First-principles data

| formula | space group | system | functional | quadrupolar coupling constant C_Q of ¹¹⁵In [MHz] | site spin magnetisation (Voronoi-cell integration) [electrons] |
|---|---|---|---|---|---|
| bixbyite In2O3 | Ia-3 | Mg on In's site next to Sn on In's site, charge +1, spin 1/2, on the In site with 6 O at a mean 2.18 Å and the In site with 6 O at a mean 2.19 Å, about C1 symmetry, nucleus: In with 6 O at 2.16 to 2.29 Å, 2.29 Å from the atom with the most spin | r²SCAN on HSE06 geometries | 156 | -0.005 |